Compound; Symmetry; Case; Method; Remark; Result
Ba2B4Se13; P21/c; P on Se's site, site 4e at 0.04 0.15 0.84; r2SCAN with HSE06 band edges; further charges may be stable; "unpaired electron count at charge 0 1; unpaired electron count at charge -1 0.00"
anatase TiO2; I41/amd; Li on Ti's site; r2SCAN with HSE06 band edges; -; "unpaired electron count at charge +2 1; unpaired electron count at charge 0 1; unpaired electron count at charge -1 0.00; unpaired electron count at charge -3 0.00"
YScO3; Ibca; Y vacancy, site 8d at 0.25 0.03 0; r2SCAN with HSE06 band edges; further charges may be stable; "unpaired electron count at charge +2 1; unpaired electron count at charge +1 0.00; unpaired electron count at charge 0 1; unpaired electron count at charge -2 1; unpaired electron count at charge -3 0.00"
rhombohedral CsSbF6; R-3, #148; F-site vacancy (V_F); r2SCAN with HSE06 band edges; -; "unpaired electron count at charge +1 0.00; unpaired electron count at charge 0 1; unpaired electron count at charge -1 0.00"
tetragonal BeCN2; I-42d, #122; Be-site vacancy (V_Be); r2SCAN with HSE06 band edges; -; "unpaired electron count at charge -1 1; unpaired electron count at charge -2 0.00"
CsOH·2H2O; Pca21; K on Cs's site, site 4a at 0.15 0.4 0.39; r2SCAN with HSE06 band edges; -; "unpaired electron count at charge +1 1; unpaired electron count at charge 0 0.00"
hexagonal WMoSe2S2; P-6m2, #187; substitutional Re on the W site (Re_W); r2SCAN+rVV10 with HSE06 band edges; -; "unpaired electron count at charge +1 0.00; unpaired electron count at charge 0 1"
tetragonal SrAu2O4; I4_1/a, #88; substitutional Co on the Sr site (Co_Sr); r2SCAN with HSE06 band edges; -; "unpaired electron count at charge +1 4; unpaired electron count at charge 0 3"
orthorhombic BaBe2Si2O7; Pmn2_1, #31; O interstitial (O_i); r2SCAN with HSE06 band edges; -; "unpaired electron count at charge +2 0.00; unpaired electron count at charge +1 1; unpaired electron count at charge 0 0.00; unpaired electron count at charge -1 1; unpaired electron count at charge -2 0.00"
monoclinic Rb3Ac2BiS6; C2/m, #12; substitutional Zr on the Ac site (Zr_Ac); r2SCAN+rVV10 with HSE06 band edges; further charges may be stable; "unpaired electron count at charge +1 0.00; unpaired electron count at charge 0 1; unpaired electron count at charge -2 1; unpaired electron count at charge -3 0.00"
monoclinic NaPbB5O9; P2_1/c, #14; Na-site vacancy (V_Na); r2SCAN with HSE06 band edges; further charges may be stable; "unpaired electron count at charge 0 1; unpaired electron count at charge -1 0.00"
monoclinic Cd2Sn2SbP3; C2, #5; Sn-on-Cd antisite (Sn_Cd); r2SCAN+rVV10 with HSE06 band edges; further charges may be stable; "unpaired electron count at charge +2 0.00; unpaired electron count at charge +1 1; unpaired electron count at charge 0 0.00"